Computed values

| crystal | case | theory | remark | highest overall climb for the wall to pass the defect (easier direction) [eV] | highest overall climb for the wall to pass the defect (harder direction) [eV] |
|---|---|---|---|---|---|
| substitutional nitrogen at the O site in the 180° polarization domain wall lying on (010) in Pca2_1 HfO₂ | with the tetragonal pattern kept and the polar layers in register, at -2% biaxial strain across the polar axis, charge -1, defect at (0.25, 0.75, 0.25) of the non-polar parent's cell, 3-fold O site, one defect per 52 Å² of wall, wall moving with oxygen staying in its cation tetrahedron | LDA on r²SCAN+rVV10 geometries | not checked against measurements; the wall slides freely from some places; uncorrected for its images' field, which can attract the wall | 0.572 | 0.576 |
| substitutional zirconium at the Hf site in the 180° polarization domain wall lying on (010) in Pca2_1 HfO₂ | with the tetragonal pattern kept and the polar layers in register, at -2% biaxial strain across the polar axis, charge 0, defect at (0, 0, 0) of the non-polar parent's cell, one defect per 52 Å² of wall, wall moving with oxygen staying in its cation tetrahedron | LDA on r²SCAN+rVV10 geometries | not checked against measurements | 0.105 | 0.111 |